wurtzite GaN (P6_3mc), defect pair of Fe substituting for Ga and Ca substituting for Ga, charge 0, spin 2, about Cs symmetry, nucleus: Ga with 4 N at 1.94 to 1.96 Å, 3.21 Å from the atom with the most spin, mean of 2 alike / PBEsol on HSE06 geometries / e²qQ/h for ⁶⁹Ga: 7.76 MHz / Voronoi spin population of the atom: 0.016 electrons